At the LAK ΔSCF on r2SCAN geometries level, an In atom (with a share of the trapped electrons; neighbours O at 2.13, 2.17 and 2.30 Å; nearest metal Ga at 2.59 Å; 5.25 Å from the defect) at an O vacancy holding one H (charge -1; as H on metal; the missing O was bonded to 2 In and 1 Ga; nearest metals In at 2.0 Å, In at 2.3 Å, Ga at 2.4 Å, Ga at 3.0 Å and Zn at 3.5 Å) in amorphous In-Ga-Zn oxide (In:Ga:Zn = 3:1:2) (remark: not checked against measurements; a learned potential made the glass; metals trap two of the electrons, and in HSE06 such forms are almost never as stable as charge +1; without the cell's charged background, about 0.2 eV higher per unit of positive charge) shows an In 3d chemical shift in binding energy, referenced to the average of all In sites in the defect-free film of -0.07 eV.
According to HSE06 ΔSCF, an In atom (bonded to 6 O at 2.07 to 2.46 Å; 6.8 Å into the amorphous In3GaZn2O8 from the interface) in a stack of amorphous Al2O3 film on amorphous In3GaZn2O8 (remark: atoms' shifts narrowly missed their lab check; one small model of the interface) has an In 3d chemical shift from the average binding energy in the bulk-like region of the amorphous In3GaZn2O8 of -0.01 eV.